Relaxed structures from a DFT study of interstitial Cu at the Cd core of the 30° Shockley partial in CdTe (F-43m)

They can include metastable forms and reference structures, such as a clean host or a free molecule. Learned potentials proposed many of the starting structures, and made any amorphous part.

The defect in the perfect supercell (Cd288CuTe288), relaxed in r2SCAN:
577
Lattice="24.0947 -22.7167 0 24.0947 22.7167 0 0 0 18.5481" pbc="T T T"
Te 24.096 -19.877 0.001
Cd 26.773 -18.93 0
Te 18.744 -16.074 0.001
Te 26.774 -16.09 -0.001
Cd 21.423 -15.134 0
Cd 29.45 -15.146 0
Te 13.386 -12.295 0.001
Te 21.422 -12.296 -0.001
Cd 16.064 -11.352 0
Cd 24.099 -11.353 -0.001
Cd 32.129 -11.357 0.007
Te 16.064 -8.514 0
Te 24.103 -8.514 -0.001
Cd 10.706 -7.572 0
Cd 18.742 -7.572 -0.001
Cd 26.778 -7.57 0.001
Cd 34.847 -7.601 0.015
Te 42.825 -4.754 0.005
Te 10.705 -4.733 0
Te 18.743 -4.732 0
Te 26.776 -4.731 0.001
Cd 5.35 -3.788 -0.001
Cd 13.384 -3.791 0
Cd 21.419 -3.787 0.001
Cd 29.448 -3.781 0.003
Te 13.384 -0.951 0
Te 45.511 -0.951 0.002
Te 5.348 -0.949 -0.001
Te 21.419 -0.947 0.001
Te 29.452 -0.944 0.003
Te 37.466 -0.855 0.032
Cd 0.002 0 0.003
Cd 8.027 -0.007 -0.001
Cd 16.063 -0.013 0
Cd 24.096 -0.003 0.002
Cd 32.126 0.005 0.007
Cd 40.166 0.036 0.015
Te 8.025 2.833 -0.001
Te 16.065 2.829 0.002
Te 24.097 2.837 0.003
Te 32.128 2.842 0.004
Te 40.161 2.869 0.005
Cd 10.702 3.768 -0.001
Cd 18.743 3.769 0.005
Cd 26.774 3.784 0.004
Cd 34.798 3.805 0.005
Cd 42.842 3.807 0.004
Te 10.699 6.612 0.001
Te 18.746 6.614 0.01
Te 26.773 6.624 0.004
Te 34.802 6.641 0.003
Cd 13.381 7.513 0.006
Cd 21.427 7.554 0.005
Cd 29.451 7.572 0.003
Cd 37.48 7.584 0.002
Te 13.375 10.369 0.022
Te 21.425 10.397 0.011
Te 29.448 10.412 0.003
Cd 24.104 11.352 0.004
Cd 32.124 11.362 0.002
Te 24.091 14.192 0.008
Te 32.121 14.201 0.001
Cd 26.771 15.143 0.004
Te 26.765 17.982 0
Cd 21.417 18.926 0.006
Cd 37.413 -3.671 0.124
Cd 22.758 -18.926 2.318
Te 22.758 -16.088 2.317
Te 30.781 -16.099 2.319
Cd 17.404 -15.132 2.32
Cd 25.435 -15.142 2.317
Te 17.404 -12.295 2.319
Te 25.438 -12.303 2.316
Te 33.454 -12.322 2.323
Cd 12.046 -11.353 2.32
Cd 20.082 -11.353 2.318
Cd 28.113 -11.358 2.316
Te 36.135 -8.552 2.34
Te 12.045 -8.514 2.32
Te 20.084 -8.515 2.318
Te 28.129 -8.519 2.313
Cd 14.724 -7.572 2.319
Cd 22.76 -7.57 2.318
Cd 30.806 -7.574 2.309
Cd 38.791 -7.602 2.303
Te 38.829 -4.756 2.316
Te 6.687 -4.732 2.318
Te 14.724 -4.733 2.318
Te 22.76 -4.731 2.319
Te 30.792 -4.736 2.317
Cd 9.366 -3.789 2.318
Cd 17.402 -3.791 2.319
Cd 25.436 -3.786 2.321
Cd 33.465 -3.794 2.319
Cd 41.501 -3.772 2.325
Te 17.404 -0.951 2.319
Te 33.468 -0.954 2.321
Te 1.336 -0.949 2.321
Te 9.367 -0.949 2.317
Te 25.436 -0.947 2.321
Te 41.498 -0.941 2.321
Cd 4.014 -0.003 2.319
Cd 12.045 -0.008 2.318
Cd 20.081 -0.006 2.321
Cd 28.111 0.001 2.322
Cd 44.179 0.008 2.319
Te 4.012 2.837 2.319
Te 12.046 2.834 2.317
Te 20.082 2.835 2.324
Te 28.113 2.839 2.322
Te 44.174 2.845 2.318
Te 36.136 2.879 2.334
Cd 6.689 3.777 2.319
Cd 14.726 3.767 2.321
Cd 22.76 3.779 2.323
Cd 30.789 3.788 2.324
Cd 38.821 3.806 2.326
Te 14.729 6.611 2.326
Te 22.76 6.62 2.326
Te 30.788 6.627 2.323
Te 38.82 6.642 2.322
Cd 9.362 7.551 2.324
Cd 17.399 7.572 2.317
Cd 25.437 7.569 2.323
Cd 33.462 7.581 2.323
Te 17.394 10.424 2.311
Te 25.433 10.409 2.325
Te 33.462 10.419 2.321
Cd 12.029 11.325 2.348
Cd 20.083 11.36 2.317
Cd 28.111 11.357 2.322
Te 20.046 14.2 2.305
Te 28.105 14.197 2.323
Cd 22.737 15.144 2.314
Cd 30.783 15.146 2.32
Te 22.751 17.982 2.322
Cd 25.433 18.93 2.32
Cd 36.12 0.053 2.361
Te 24.092 -19.876 4.637
Cd 26.77 -18.932 4.637
Te 18.741 -16.087 4.636
Te 26.769 -16.092 4.636
Cd 21.418 -15.141 4.636
Cd 29.444 -15.15 4.638
Te 13.386 -12.296 4.639
Te 21.42 -12.303 4.635
Te 29.445 -12.31 4.637
Cd 16.064 -11.353 4.638
Cd 24.097 -11.357 4.634
Cd 32.118 -11.366 4.643
Te 16.065 -8.515 4.637
Te 24.104 -8.518 4.634
Te 32.126 -8.526 4.638
Cd 10.704 -7.571 4.637
Cd 18.744 -7.573 4.638
Cd 26.781 -7.575 4.631
Te 10.705 -4.731 4.636
Te 18.743 -4.733 4.637
Te 26.778 -4.736 4.637
Te 34.81 -4.737 4.638
Te 42.834 -4.728 4.639
Cd 5.35 -3.788 4.637
Cd 13.384 -3.789 4.636
Cd 21.42 -3.788 4.639
Cd 29.452 -3.788 4.64
Cd 37.487 -3.793 4.641
Te 37.484 -0.953 4.639
Te 5.35 -0.949 4.637
Te 13.385 -0.949 4.636
Te 21.42 -0.948 4.64
Te 29.451 -0.95 4.639
Te 45.51 -0.942 4.639
Cd 0.001 0.003 4.638
Cd 8.028 -0.007 4.636
Cd 16.064 -0.01 4.637
Cd 24.096 -0.003 4.64
Cd 32.125 -0.002 4.64
Cd 40.157 0.009 4.641
Te 8.028 2.834 4.637
Te 16.067 2.831 4.639
Te 24.097 2.837 4.642
Te 32.127 2.837 4.641
Te 40.158 2.845 4.639
Cd 10.706 3.772 4.637
Cd 18.74 3.787 4.637
Cd 26.773 3.785 4.641
Cd 42.836 3.792 4.637
Te 10.706 6.614 4.639
Te 18.737 6.631 4.636
Te 26.772 6.624 4.642
Te 34.8 6.642 4.644
Cd 13.382 7.549 4.643
Cd 21.418 7.571 4.639
Cd 29.449 7.573 4.641
Cd 37.48 7.583 4.641
Te 13.39 10.392 4.647
Te 21.409 10.413 4.638
Te 29.446 10.412 4.641
Cd 16.056 11.359 4.643
Cd 24.091 11.358 4.639
Cd 32.122 11.365 4.638
Te 16.059 14.2 4.62
Te 24.076 14.198 4.634
Te 32.12 14.203 4.639
Cd 26.759 15.142 4.637
Cd 18.738 15.153 4.641
Te 26.765 17.982 4.638
Cd 21.42 18.938 4.641
Cd 34.793 -7.572 4.658
Cd 34.794 3.807 4.656
Cd 22.756 -18.927 6.955
Te 22.754 -16.09 6.955
Te 30.784 -16.097 6.955
Cd 17.403 -15.14 6.955
Cd 25.43 -15.145 6.954
Te 17.404 -12.302 6.955
Te 25.432 -12.306 6.955
Te 33.462 -12.315 6.956
Cd 12.046 -11.351 6.956
Cd 20.082 -11.357 6.955
Cd 28.106 -11.361 6.955
Te 12.045 -8.513 6.955
Te 20.086 -8.518 6.955
Te 28.112 -8.522 6.956
Te 36.151 -8.531 6.958
Cd 14.724 -7.57 6.955
Cd 22.764 -7.574 6.955
Cd 30.783 -7.575 6.957
Cd 38.824 -7.575 6.959
Te 6.686 -4.733 6.956
Te 14.724 -4.731 6.955
Te 22.761 -4.735 6.956
Te 30.795 -4.736 6.958
Te 38.827 -4.738 6.959
Cd 9.365 -3.79 6.955
Cd 17.403 -3.79 6.955
Cd 25.437 -3.791 6.956
Cd 33.468 -3.784 6.958
Cd 41.5 -3.775 6.958
Te 9.367 -0.95 6.955
Te 25.436 -0.951 6.957
Te 1.335 -0.947 6.956
Te 17.404 -0.95 6.955
Te 33.469 -0.948 6.958
Te 41.496 -0.941 6.958
Cd 4.014 -0.002 6.955
Cd 12.045 -0.01 6.955
Cd 20.079 0.002 6.956
Cd 28.111 -0.002 6.958
Cd 36.147 -0.003 6.959
Cd 44.175 0.008 6.957
Te 4.012 2.837 6.955
Te 12.046 2.831 6.955
Te 20.078 2.844 6.956
Te 28.111 2.836 6.958
Te 36.144 2.837 6.958
Te 44.172 2.844 6.956
Cd 6.689 3.779 6.954
Cd 14.724 3.769 6.955
Cd 22.756 3.785 6.957
Cd 30.786 3.785 6.958
Cd 38.818 3.793 6.957
Te 14.728 6.612 6.956
Te 22.754 6.627 6.958
Te 30.787 6.624 6.958
Te 38.819 6.63 6.956
Cd 9.364 7.56 6.955
Cd 17.4 7.568 6.957
Cd 25.433 7.572 6.958
Cd 33.457 7.59 6.957
Te 17.398 10.413 6.958
Te 25.426 10.413 6.958
Te 33.461 10.425 6.957
Cd 12.039 11.345 6.957
Cd 20.077 11.359 6.958
Cd 28.106 11.359 6.958
Te 20.069 14.2 6.959
Te 28.095 14.198 6.958
Cd 22.752 15.146 6.958
Cd 30.776 15.144 6.956
Te 22.752 17.985 6.958
Cd 25.432 18.932 6.957
Te 24.092 -19.876 9.274
Cd 26.769 -18.932 9.272
Te 18.74 -16.087 9.275
Te 26.768 -16.093 9.273
Cd 29.443 -15.15 9.271
Cd 21.418 -15.142 9.274
Te 13.386 -12.297 9.273
Te 21.42 -12.303 9.274
Te 29.445 -12.31 9.273
Cd 16.064 -11.353 9.272
Cd 24.096 -11.358 9.275
Cd 32.117 -11.366 9.269
Te 16.065 -8.515 9.272
Te 24.103 -8.519 9.276
Te 32.126 -8.526 9.276
Cd 10.704 -7.571 9.273
Cd 18.744 -7.573 9.272
Cd 26.781 -7.575 9.28
Cd 34.793 -7.572 9.257
Te 10.705 -4.732 9.274
Te 18.743 -4.734 9.273
Te 26.778 -4.736 9.276
Te 34.809 -4.737 9.28
Te 42.834 -4.729 9.278
Cd 5.349 -3.789 9.274
Cd 13.384 -3.79 9.273
Cd 21.42 -3.788 9.272
Cd 29.452 -3.788 9.275
Cd 37.486 -3.794 9.277
Te 29.451 -0.95 9.276
Te 37.484 -0.954 9.279
Te 5.35 -0.95 9.273
Te 13.385 -0.95 9.274
Te 21.419 -0.948 9.272
Te 45.51 -0.943 9.275
Cd 0 0.002 9.274
Cd 8.028 -0.007 9.273
Cd 16.064 -0.01 9.273
Cd 24.096 -0.004 9.274
Cd 32.125 -0.002 9.277
Cd 40.156 0.008 9.275
Te 8.028 2.833 9.273
Te 16.067 2.831 9.273
Te 24.097 2.836 9.273
Te 32.127 2.837 9.276
Te 40.157 2.844 9.276
Cd 10.705 3.771 9.273
Cd 18.74 3.786 9.276
Cd 26.773 3.784 9.276
Cd 34.794 3.807 9.26
Cd 42.835 3.792 9.275
Te 10.706 6.614 9.272
Te 18.737 6.63 9.278
Te 26.772 6.624 9.275
Te 34.8 6.642 9.271
Cd 13.382 7.548 9.27
Cd 21.418 7.57 9.277
Cd 29.449 7.572 9.275
Cd 37.48 7.583 9.272
Te 13.389 10.392 9.267
Te 21.409 10.413 9.279
Te 29.446 10.412 9.274
Cd 16.056 11.359 9.272
Cd 24.091 11.358 9.277
Cd 32.122 11.365 9.276
Te 16.058 14.199 9.299
Te 24.075 14.198 9.283
Te 32.119 14.203 9.274
Cd 26.758 15.142 9.278
Cd 18.737 15.152 9.277
Te 26.765 17.981 9.275
Cd 21.42 18.938 9.275
Cd 22.758 -18.927 11.593
Te 22.757 -16.088 11.592
Te 30.78 -16.1 11.59
Cd 17.403 -15.133 11.59
Cd 25.434 -15.143 11.592
Te 17.404 -12.295 11.591
Te 25.438 -12.303 11.593
Te 33.453 -12.323 11.589
Cd 12.046 -11.353 11.591
Cd 20.082 -11.353 11.591
Cd 28.113 -11.359 11.594
Te 36.133 -8.553 11.576
Te 12.045 -8.515 11.591
Te 20.084 -8.515 11.591
Te 28.128 -8.519 11.599
Cd 14.724 -7.572 11.59
Cd 22.76 -7.571 11.592
Cd 30.805 -7.575 11.604
Cd 38.79 -7.604 11.617
Te 38.828 -4.757 11.603
Te 6.687 -4.732 11.593
Te 14.724 -4.733 11.591
Te 22.76 -4.731 11.592
Te 30.791 -4.736 11.598
Cd 9.366 -3.789 11.592
Cd 17.402 -3.792 11.591
Cd 25.436 -3.786 11.592
Cd 33.464 -3.794 11.598
Cd 41.5 -3.774 11.592
Te 17.403 -0.952 11.591
Te 33.467 -0.954 11.595
Te 1.335 -0.95 11.591
Te 9.366 -0.949 11.592
Te 25.436 -0.948 11.593
Te 41.497 -0.942 11.595
Cd 4.013 -0.003 11.591
Cd 12.045 -0.009 11.592
Cd 20.08 -0.007 11.591
Cd 28.111 0 11.594
Cd 44.178 0.007 11.595
Cd 36.12 0.053 11.556
Te 4.011 2.836 11.59
Te 12.046 2.833 11.592
Te 20.082 2.834 11.589
Te 28.112 2.839 11.594
Te 44.174 2.844 11.594
Te 36.136 2.879 11.582
Cd 6.688 3.776 11.59
Cd 14.726 3.765 11.59
Cd 22.759 3.778 11.592
Cd 30.788 3.788 11.593
Cd 38.82 3.806 11.588
Te 14.729 6.61 11.586
Te 22.759 6.619 11.59
Te 30.788 6.626 11.594
Te 38.82 6.642 11.591
Cd 9.361 7.551 11.587
Cd 17.399 7.57 11.597
Cd 25.437 7.568 11.594
Cd 33.462 7.581 11.592
Te 17.394 10.422 11.602
Te 25.433 10.408 11.592
Te 33.462 10.419 11.592
Cd 12.028 11.324 11.565
Cd 20.083 11.359 11.6
Cd 28.111 11.357 11.594
Te 20.044 14.199 11.614
Te 28.104 14.196 11.592
Cd 22.735 15.143 11.602
Cd 30.782 15.146 11.593
Te 22.75 17.981 11.593
Cd 25.431 18.929 11.594
Cd 37.413 -3.67 13.794
Te 24.095 -19.878 13.91
Cd 26.772 -18.931 13.909
Te 18.743 -16.075 13.91
Te 26.774 -16.09 13.91
Cd 21.422 -15.135 13.909
Cd 29.449 -15.147 13.909
Te 13.385 -12.295 13.911
Te 21.422 -12.297 13.91
Te 29.457 -12.305 13.913
Cd 16.064 -11.352 13.91
Cd 24.099 -11.353 13.91
Cd 32.128 -11.357 13.905
Te 16.064 -8.514 13.91
Te 24.102 -8.515 13.911
Te 32.162 -8.518 13.928
Cd 10.705 -7.572 13.91
Cd 18.742 -7.572 13.91
Cd 26.778 -7.57 13.911
Cd 34.845 -7.601 13.9
Te 34.81 -4.755 13.924
Te 42.824 -4.756 13.912
Te 10.705 -4.733 13.91
Te 18.742 -4.733 13.91
Te 26.776 -4.732 13.912
Cd 5.349 -3.788 13.912
Cd 13.384 -3.792 13.91
Cd 21.419 -3.787 13.91
Cd 29.448 -3.782 13.912
Te 13.384 -0.952 13.91
Te 45.511 -0.952 13.912
Te 5.348 -0.949 13.911
Te 21.419 -0.947 13.911
Te 29.452 -0.945 13.913
Te 37.466 -0.855 13.885
Cd 0.001 -0.001 13.909
Cd 8.026 -0.008 13.911
Cd 16.063 -0.013 13.91
Cd 24.096 -0.003 13.912
Cd 32.126 0.005 13.91
Cd 40.166 0.035 13.901
Te 8.024 2.833 13.91
Te 16.065 2.828 13.91
Te 24.097 2.837 13.912
Te 32.128 2.842 13.913
Te 40.161 2.869 13.91
Cd 10.702 3.767 13.911
Cd 18.743 3.769 13.908
Cd 26.774 3.784 13.913
Cd 34.798 3.804 13.911
Cd 42.841 3.806 13.908
Te 10.698 6.611 13.91
Te 18.746 6.613 13.904
Te 26.773 6.624 13.913
Te 34.801 6.64 13.912
Cd 13.38 7.512 13.905
Cd 21.427 7.553 13.911
Cd 29.451 7.572 13.913
Cd 37.48 7.584 13.911
Te 13.374 10.367 13.89
Te 21.425 10.396 13.905
Te 29.448 10.411 13.912
Cd 16.05 11.277 13.932
Cd 24.104 11.352 13.913
Cd 32.124 11.362 13.911
Te 24.09 14.192 13.908
Te 32.121 14.201 13.911
Cd 26.771 15.142 13.911
Te 26.765 17.981 13.913
Cd 21.415 18.924 13.909
Te 15.989 14.182 14.038
Cd 18.73 15.114 13.956
Cd 22.777 -18.909 16.229
Te 22.765 -16.074 16.229
Te 30.791 -16.087 16.229
Cd 17.404 -15.132 16.23
Cd 25.442 -15.135 16.229
Te 17.404 -12.295 16.229
Te 25.441 -12.296 16.229
Te 33.478 -12.295 16.23
Cd 12.046 -11.353 16.23
Cd 20.082 -11.352 16.229
Cd 28.116 -11.354 16.229
Te 12.045 -8.514 16.229
Te 20.084 -8.514 16.229
Te 28.124 -8.515 16.23
Te 36.29 -8.536 16.231
Cd 14.724 -7.572 16.229
Cd 22.761 -7.57 16.229
Cd 30.793 -7.565 16.231
Cd 38.814 -6.927 16.229
Te 6.687 -4.734 16.23
Te 14.724 -4.733 16.229
Te 22.759 -4.731 16.23
Te 30.793 -4.728 16.232
Te 38.821 -4.259 16.233
Cd 9.366 -3.791 16.229
Cd 17.402 -3.791 16.229
Cd 25.434 -3.785 16.23
Cd 33.462 -3.775 16.232
Cd 41.636 -3.67 16.232
Te 9.365 -0.951 16.229
Te 17.403 -0.951 16.229
Te 1.335 -0.946 16.23
Te 25.436 -0.946 16.231
Te 33.468 -0.943 16.232
Te 41.53 -0.854 16.232
Cd 4.014 0.002 16.229
Cd 12.044 -0.013 16.229
Cd 20.08 -0.006 16.23
Cd 28.111 0.002 16.232
Cd 36.13 0.034 16.233
Cd 44.221 0.054 16.231
Te 4.015 2.842 16.229
Te 12.043 2.829 16.229
Te 20.08 2.836 16.231
Te 28.112 2.84 16.232
Te 36.14 2.867 16.232
Te 44.19 2.881 16.23
Cd 6.692 3.786 16.229
Cd 14.724 3.757 16.23
Cd 22.759 3.777 16.232
Cd 30.788 3.788 16.232
Cd 38.82 3.807 16.231
Te 14.725 6.603 16.23
Te 22.76 6.618 16.232
Te 30.788 6.627 16.232
Te 38.82 6.643 16.23
Cd 17.409 7.515 16.231
Cd 9.372 7.57 16.23
Cd 25.438 7.567 16.232
Cd 33.462 7.582 16.232
Te 17.425 10.371 16.231
Te 25.434 10.407 16.232
Te 33.462 10.42 16.231
Cd 12.072 11.273 16.229
Cd 20.113 11.327 16.232
Cd 28.113 11.357 16.232
Cu 14.731 13.274 16.236
Te 20.099 14.167 16.234
Te 28.104 14.196 16.232
Cd 22.78 15.147 16.232
Cd 30.783 15.144 16.23
Te 22.748 17.982 16.232
Cd 25.431 18.933 16.231
Te 15.99 14.187 18.428
Te 29.458 -12.304 18.546
Te 32.163 -8.517 18.534
Te 34.81 -4.756 18.541
Cd 16.051 11.281 18.528
Cd 18.733 15.117 18.512
